TM run on CdMg2Se4Zn (P-4m2) finished: E_form = -0.9 eV per atom
PBEsol run on Sn5Si3 (Cm) finished: E_form = 0.1 eV per atom
HSE06 run on InMnV (I4mm) finished: E_form = 0.6 eV per atom
LDA run on Ir2RuW (I4/mmm) finished: E_form = -0.2 eV per atom
r2SCAN run on Ag2AsBa2Bi (P-6m2) finished: E_form = -0.8 eV per atom
r2SCAN+SOC run on ordered Zn0.75Hg0.25Sn2 (Pm-3m) finished: E_form = 0.2 eV per atom
HSE06 run on WMo2Mn (F-43m) finished: E_form = 0.6 eV per atom
HSE06 run on Al4CuPtSc2 (Amm2) (remark: doubtful: it includes the strain energy of another functional's geometry) finished: E_form = -0.8 eV per atom
r2SCAN+SOC run on Mg2ScZn (P4mm) finished: E_form = -0.1 eV per atom
PET-OMat-S (machine-learned potential) run on CuIr2Ni (I-4m2) finished: E_form = 0.1 eV per atom
PBEsol run on Cl6CsMgRh (P312) finished: E_form = -1.4 eV per atom
HSE06 run on HgSe3Zn2 (I212121) finished: E_form = -0.5 eV per atom
AM05 run on LuAsO4 (lutetium orthoarsenate) (P4/nbm) (remark: doubtful: it includes the strain energy of another functional's geometry) finished: E_form = -2.3 eV per atom
optB88-vdW run on CGeSiSn (P3m1) (remark: doubtful: it includes the strain energy of another functional's geometry) finished: E_form = 0.4 eV per atom
PBEsol run on AlRh6Si4 (P-6m2) finished: E_form = -0.8 eV per atom
PBEsol run on C2SiZnZr4 (P-6m2) finished: E_form = -0.7 eV per atom
OFR2 run on half-Heusler HfPtPb (F-43m) finished: E_form = -0.7 eV per atom
HSE06 run on MoSe6TaTi (P3m1) (remark: doubtful: it includes the strain energy of another functional's geometry) finished: E_form = -0.8 eV per atom
rVV10 run on Cr4SeS7 (Cm) finished: E_form = -0.7 eV per atom
r2SCAN+SOC run on RhScTi (P4/nmm) finished: E_form = -0.6 eV per atom
PBEsol run on BaMg2In2 (I4/mmm) finished: E_form = -0.3 eV per atom
PBEsol run on ordered In0.125Ga0.875Sb (R3m) finished: E_form = -0.1 eV per atom
r2SCAN run on AsCdNTh (R-3m) finished: E_form = -1.2 eV per atom
PET-OMat-S (machine-learned potential) run on Al4As4CdSe (R3m) finished: E_form = -0.5 eV per atom